Simulation summary

We ran BEEF-vdW on the Pb_Ga defect in BaZn3Ga4 (P4/mmm) (1 of 16 replaced) (remark: doubtful: it includes the strain energy of another functional's geometry) and found that its substitution energy is 0.4 eV.
When Sn substituting for Si in orthorhombic BeSiN2 (Pna21) (1 in 8) is calculated with TM (remark: doubtful: it includes the strain energy of another functional's geometry), the substitution energy is 4.3 eV.
We ran DFT-PBEsol on C substituting for N (next to 4 Ti and 2 Zr) in ZrTi3N4 (I4/mmm) (1 in 16) and found that its substitution energy is 1.9 eV.
We ran DFT (LDA) on the Cd_In defect in Y2Sc3InN6 (P4mm) (1 of 4 replaced) (remark: doubtful: it includes the strain energy of another functional's geometry) and found that its substitution energy is 1.1 eV.
When Ag substituting for Zn in Y2Pd4ZnSi3 (P-4m2) (1 in 4) is calculated with DFT-r2SCAN, the substitution energy is 1.1 eV.
When Ca substituting for Sc in Ba2ScAgO4 (P4/mmm) (1 in 4) is calculated with DFT (LDA) (remark: doubtful: it includes the strain energy of another functional's geometry), the substitution energy is 4.4 eV.
We ran DFT-PBEsol on Co substituting for Ca in Ca2Al2O5 (Ima2) (1 in 8) and found that its substitution energy is 6.1 eV.
We ran PET-OMat-S (machine-learned potential) on the Ga_Pt defect in Ru3Pt2 (I4/mmm) (1 of 10 replaced) and found that its substitution energy is -0.5 eV.
We ran MACE-MPA-0 (machine-learned potential) on the Ni_Zn defect (4-fold site) in Sr2Zn3InAl4 (C222) (1 of 9 replaced) and found that its substitution energy is -0.1 eV.
When the Hf_Sb defect (next to 6 Te) in GeSb4STe6 (P-3m1) (1 of 12 replaced) is calculated with DFT (LDA) (remark: doubtful: it includes the strain energy of another functional's geometry), the substitution energy is -0.9 eV.
When the C_N defect in La2ZnN2 (I4/mmm) (1 of 10 replaced) is calculated with DFT (LDA) (remark: doubtful: it includes the strain energy of another functional's geometry), the substitution energy is 3.2 eV.
We ran DFT-r2SCAN on the Pt_Pd defect in La2Pd2Pb (P4/mbm) (1 of 12 replaced) and found that its substitution energy is -0.7 eV.
We ran DFT-r2SCAN on Ni substituting for Ge in MnGaGe (P4/nmm) (1 in 8) (remark: doubtful) and found that its substitution energy is -0.2 eV.
When F substituting for O (next to 2 Ge and 1 Pd) in a sheet of Pd2GeO6 (1 in 30) is calculated with DFT-r2SCAN, the substitution energy is -1.0 eV.
We ran MACE-MPA-0 (machine-learned potential) on the Ru_Zn defect in chalcopyrite-type zinc germanium diphosphide (1 of 8 replaced) and found that its substitution energy is 0.5 eV.
We ran MS-B86bl on the Pb_In defect in Au3In3Sb (R-3) (1 of 12 replaced) (remark: doubtful: it includes the strain energy of another functional's geometry) and found that its substitution energy is 0.2 eV.
We ran DFT-r2SCAN on the Hg_In defect in a sheet of InSbSe3 (1 of 4 replaced) and found that its substitution energy is 1.5 eV.
When the Zr_W defect (site 2 of 2) in gamma-tungstia (1 of 8 replaced) is calculated with DFT-r2SCAN (remark: doubtful), the substitution energy is 1.1 eV.
We ran PET-OMat-S (machine-learned potential) on Pb substituting for Sn (5-fold site) in Sr2Rh4Sn3Sb (C222) (1 in 9) and found that its substitution energy is 0.9 eV.
When the Cl_S defect (site 3 of 3) in WMoS3Se (Pmc21) (1 of 12 replaced) is calculated with r²SCAN+D3(BJ), the substitution energy is 1.2 eV.
When Ga substituting for Sn (site 2 of 3) in Ca2AgZn3Sn4 (C222) (1 in 12) is calculated with optB86b-vdW (remark: doubtful: it includes the strain energy of another functional's geometry), the substitution energy is -0.2 eV.
We ran rev-vdW-DF2 on the Ru_Pd defect in delafossite PdCoO2 (1 of 7 replaced) (remark: doubtful: it includes the strain energy of another functional's geometry) and found that its substitution energy is 1.0 eV.
When the Al_Mg defect (site 2 of 3) in Ba2Mg4GaSn3 (C222) (1 of 12 replaced) is calculated with DFT-r2SCAN, the substitution energy is 0.3 eV.
We ran DFT-r2SCAN on the W_Ge defect (site 1 of 2) in germanium(IV) selenide (GeSe2) (Fdd2) (1 of 12 replaced) and found that its substitution energy is 1.2 eV.
When the As_Se defect (site 1 of 4) in TiZr2TaSe8 (C2/m) (1 of 16 replaced) is calculated with MS1 (remark: doubtful: it includes the strain energy of another functional's geometry), the substitution energy is 1.1 eV.
When the As_Se defect (site 3 of 4) in TiMo3Se8 (Pmm2) (1 of 16 replaced) is calculated with r²SCAN+rVV10, the substitution energy is 1.5 eV.
We ran r²SCAN+SOC on the Se_As defect (site 1 of 2) in Cd2Sn2As3Sb (C2) (1 of 12 replaced) (remark: doubtful: it includes the strain energy of another functional's geometry) and found that its substitution energy is -0.1 eV.
When Si substituting for Al (site 1 of 4) in Al7P6As (Imm2) (1 in 14) is calculated with DFT (LDA) (remark: doubtful: it includes the strain energy of another functional's geometry), the substitution energy is 1.6 eV.
We ran r²SCAN+rVV10 on Ni substituting for Rh (site 2 of 2) in NbRh (Pmma) (1 in 12) (remark: doubtful: it includes the strain energy of another functional's geometry) and found that its substitution energy is 0.7 eV.
We ran PET-OMat-S (machine-learned potential) on the Zn_Ir defect in D019 WIr3 (1 of 18 replaced) and found that its substitution energy is 1.0 eV.
When Co substituting for Fe in FeAl3Si2 (I4cm) (1 in 4) is calculated with SevenNet-0 (machine-learned potential), the substitution energy is 0.1 eV.
When Sb substituting for Sn (site 1 of 4) in Ba2Ga3Sn5 (C222) (1 in 15) is calculated with DFT-r2SCAN, the substitution energy is -0.3 eV.